an O vacancy with added NH near the a-SiO₂/a-InGaZnO₄ interface (6.4 Å into the amorphous InGaZnO4 from interface 1) was studied in r2SCAN (remark: one site in one model; a nearby site is lower; a lower state of another sort isn't counted; a lower structure may be missing; the passivant doesn't stay bonded at the defect; includes a wider rearrangement of the stack; an unsure charge correction; not checked against measurements), where its E_b (positive if bound) relative to an isolated NH radical at fixed charge +2 equals 2.69 eV, its binding energy relative to an isolated NH radical (positive if bound) with the Fermi level at the valence band maximum of amorphous InGaZnO₄ equals 4.26 eV and its binding energy E_B w.r.t. an isolated NH radical (E_F = (E_C + E_V)/2 in a-InGaZnO₄, positive means bound) equals 3.37 eV.
Within r2SCAN, an O vacancy with added NH near the a-Al₂O₃/a-InGaZnO₄ interface (0.2 Å into the amorphous InGaZnO4 from interface 1) (remark: one site in one model; a lower structure may be missing; not checked against measurements) is found to have an E_b(NH) (free-radical reference, E_F = E_CBM of a-InGaZnO₄, positive if bound) of 4.01 eV.
Within HSE06, an O vacancy with added NH near the a-Al₂O₃/a-In₃GaZn₂O₈ interface (0.4 Å into the amorphous Al2O3 from interface 1) (remark: one site in one model; not checked against measurements) is found to have an E_b (positive if bound) relative to an isolated NH radical at fixed charge 0 of 6.07 eV.
Within HISS, an O vacancy with added NH near the a-HfO₂/a-In₂O₃ interface (1.3 Å into the amorphous In2O3 from interface 1) (remark: one site in one model; a nearby site is lower; a lower state of another sort isn't counted; a lower structure may be missing; its depth differs with its charge; not checked against measurements) is found to have an E_b (positive if bound) relative to an isolated NH radical at fixed charge +2 of 1.27 eV.